DFT results

Compound & Case & Theory & Remark & Theoretical shift in bandgap energy from the undoped to the doped crystal (host-like band edges) [eV] \\
\hline
Y-doped InAs (F-43m, 2.8×10²⁰ cm⁻³, 1.56% of In sites substituted) & periodic dopant array, charge state q = 0, cell fixed to the undoped r2SCAN+rVV10 lattice, no SOC & r²SCAN & the same calculation in HSE06 missed its lab check & 0.075 \\
Na-doped CdTe (F-43m, 4.5×10²⁰ cm⁻³, 3.12% of Cd sites substituted) & periodic dopant array, charge state q = 0, cell fixed to the undoped r2SCAN+rVV10 lattice, no SOC & HSE06 on r2SCAN geometries & this method missed its lab check & 0.039 \\
InSb (F-43m) with Bi on 3.12% of the Sb sites (4.5×10²⁰ cm⁻³) & periodic array of neutral dopants, at the undoped r2SCAN+rVV10 lattice, no spin-orbit coupling & TASK on r2SCAN geometries & the same calculation in HSE06 missed its lab check & -0.047 \\
rhombohedral InGaZnO$_4$ (R3m) with Re substituting for 11.1% of the In (1.4×10²¹ dopants per cm³) & non-SOC calculation, crystal with distinct Ga and Zn layers, ordered array of charge-neutral dopants, undoped lattice constants from r2SCAN & TASK on r2SCAN geometries & the same calculation in HSE06 missed its lab check & -0.017 \\
anatase TiO2 (I41/amd) with Si on 6.25% of the Ti sites (1.8×10²¹ cm⁻³) & periodic array of neutral dopants, at the undoped r2SCAN lattice, no spin-orbit coupling & TASK on r2SCAN geometries & the same calculation in HSE06 missed its lab check; other states lie between the host-like edges & 0.008 \\
Zn-doped AlSb (F-43m, 5.4×10²⁰ cm⁻³, 3.12% of Al sites substituted) & periodic dopant array, charge state q = 0, cell fixed to the undoped r2SCAN+rVV10 lattice, no SOC & LAK on r2SCAN geometries & the same calculation in HSE06 missed its lab check & -0.045 \\
Hf-doped GaAs (F-43m, 3.4×10²⁰ cm⁻³, 1.56% of Ga sites substituted) & periodic charge-neutral doping, pristine r2SCAN lattice constants, SOC not included & r²SCAN & the same calculation in HSE06 missed its lab check; dopant states pin the Fermi level, so the carrier count is an estimate & 0.073 \\
SnO$_2$ (space group P42/mnm) with 1.04% of the O atoms replaced by I (5.7×10²⁰ cm⁻³) & supercell with periodic neutral dopants, lattice constants from r2SCAN for the undoped host, m site, no spin-orbit & r²SCAN & the same calculation in HSE06 missed its lab check; another form is close in energy, and other methods may prefer it & 0.053 \\
α-Ga2O3 (R-3c) with H on 4.17% of the O sites (2.6×10²¹ cm⁻³) & periodic array of neutral dopants, at the undoped r2SCAN lattice, no spin-orbit coupling & TASK on r2SCAN geometries & not checked against measurements; its carriers are neither clearly free nor bound & 0.331 \\
wurtzite CdS (P63mc) with Ga on 6.25% of the Cd sites (1.2×10²¹ cm⁻³) & periodic array of neutral dopants, at the undoped r2SCAN+rVV10 lattice, no spin-orbit coupling & r²SCAN & the same calculation in HSE06 missed its lab check & -0.215 \\
InAlP$_2$ (space group P-4m2) in which Be replaces 6.25% of the In atoms (6.8×10²⁰ cm⁻³) & periodically doped ordered alloy, neutral impurities, r2SCAN cell parameters from before doping, excluding SOC & r²SCAN & the same calculation in HSE06 missed its lab check & 0.018 \\
α-Ga$_2$O$_3$ (R-3c) doped with Nb on 6.25% of the Ga sites (2.6×10²¹ cm⁻³) & periodic charge-neutral doping, pristine r2SCAN lattice constants, SOC not included & LAK on r2SCAN geometries & the same calculation in HSE06 missed its lab check & 0.303 \\
3C-SiC (F-43m) with Ti on 1.56% of the Si sites (7.6×10²⁰ cm⁻³) & periodic array of neutral dopants, at the undoped r2SCAN lattice, no spin-orbit coupling & LAK on r2SCAN geometries & the same calculation in HSE06 missed its lab check & 0.035 \\
heavily Mn-doped 4H-SiC (P6_3mc) with 2.78% substitution on the Si sublattice (1.3×10²¹ cm⁻³) & periodically repeated neutral dopants, k site coordinated by 4 C, r2SCAN lattice constants of the pristine host, site symmetry 3m, no SOC & TASK on r2SCAN geometries & not checked against measurements; another form is close in energy, and other methods may prefer it & 0.138 \\
Bi-doped InSb (F-43m, 2.3×10²⁰ cm⁻³, 1.56% of Sb sites substituted) & periodic dopant array, charge state q = 0, cell fixed to the undoped r2SCAN+rVV10 lattice, no SOC & TASK on r2SCAN geometries & the same calculation in HSE06 missed its lab check & -0.024 \\
rutile GeO$_2$:Ti (P42/mnm) with Ti_Ge on 4.17% of Ge sites, 1.5×10²¹ cm⁻³ & periodic charge-neutral doping, pristine r2SCAN lattice constants, SOC not included & TASK on r2SCAN geometries & the same calculation in HSE06 missed its lab check; other states lie between the host-like edges & 0.189 \\